Simulation summary

compound	system	method	remark	electronic reaction energy [eV]	reaction free energy with each gas at 1 bar (200 °C) [eV]	reaction free energy with each gas at 1 bar (300 °C) [eV]	reaction free energy with each gas at 1 bar (400 °C) [eV]
reaction Ni(CH2CHCH2)2(g) → Ni(s) + CH3CHCH2(g) + CH2CCH2(g)	-	rev-vdW-DF2	this method missed its lab check, putting depositions too far uphill	0.23	-0.68	-0.86	-1.04
reaction 1/2 [Ta(CH3O)5]2(g) + 5 Al(C2H5)3(g) → Ta(s) + 5 Al(C2H5)2(CH3O)(g) + 5/2 C2H4(g) + 5/2 C2H6(g)	-	RPBE//rev-vdW-DF2	this method missed its lab check, putting depositions too far uphill	-0.44	-3.82	-4.50	-5.15
reaction Ir(MeCp)(chd)(g) + 9/2 CH3CH2OH(g) → Ir(s) + 9/2 CH3CHO(g) + 6 C2H4(g)	chd: 1,3-cyclohexadiene	RPBE//rev-vdW-DF2	this method missed its lab check, putting depositions too far uphill	3.01	-1.93	-2.81	-3.69
reaction Ni(CH2CHCH2)Cp(g) + SiH3N(CH3)2(g) → NiSi(s) + 8/5 CpH(g) + CH3NCH2(g) + 11/5 H2(g)	-	r2SCAN+rVV10//rev-vdW-DF2	this method missed its lab check, putting depositions too far uphill	0.40	-1.54	-1.89	-2.23
reaction Ru(acac)2(CO)2(g) + 6 (CH3)2NNH2(g) → Ru(s) + 6 CH3NCH2(g) + 6 HCN(g) + 6 CO(g) + 13 H2(g)	acac: acetylacetonate	optB88-vdW//rev-vdW-DF2	this method missed its lab check, putting depositions too far uphill	18.62	-1.97	-5.43	-8.92
reaction Mo(CH2CHCHCH2)3(g) + 3/2 (CH3)3CNH2(g) → Mo(s) + 3/2 CH3C(CH2)CH3(g) + 3 CH3CHCH2(g) + 3/2 CH3CN(g)	-	optB88-vdW//rev-vdW-DF2	this method missed its lab check, putting depositions too far uphill	0.57	-3.01	-3.70	-4.38
reaction 8 Al(C2H5)3(g) + RuCl2(CO)3(g) → RuAl6(s) + 2 AlCl(g) + 12 C2H4(g) + 12 C2H6(g) + 3 CO(g)	-	rev-vdW-DF2	this method missed its lab check, putting depositions too far uphill	2.35	-10.43	-12.91	-15.32
reaction 2 Ni(CH2CHCH2)Cp(g) + 1/2 Si2Cl6(g) + 11/10 H2(g) → Ni2Si(s) + 16/5 CpH(g) + 3 HCl(g)	-	rev-vdW-DF2	this method missed its lab check, putting depositions too far uphill	0.13	-1.78	-2.14	-2.50
reaction Ti(N(CH3)2)2Cl2(g) + 2 SiH3CH3(g) → TiSi2(s) + 2 CH3NCH2(g) + 2 H2(g) + 2 CH4(g) + 2 HCl(g)	-	r2SCAN+rVV10//rev-vdW-DF2	this method missed its lab check, putting depositions too far uphill	4.12	0.95	0.36	-0.24
the reaction Ir(acac)3(g) + AlI3(g) + 21/2 H2(g) → IrAl(s) + 15/2 C2H4(g) + 3/2 I2(g) + 6 H2O(g)	acac: acetylacetonate	RPBE//rev-vdW-DF2	this method missed its lab check, putting depositions too far uphill	-1.07	-3.13	-3.80	-4.43
reaction CoCl2(g) + CH3OH(g) → Co(s) + HCHO(g) + 2 HCl(g)	-	optB88-vdW//rev-vdW-DF2	this method missed its lab check, putting depositions too far uphill	-0.17	-0.86	-0.95	-1.04
reaction Nb(N(CH3)2)5(g) + 2 SiH4(g) → NbSi2(s) + 5 CH3NCH2(g) + 13/2 H2(g)	-	r2SCAN+rVV10//rev-vdW-DF2	this method missed its lab check, putting depositions too far uphill	5.30	-1.32	-2.50	-3.69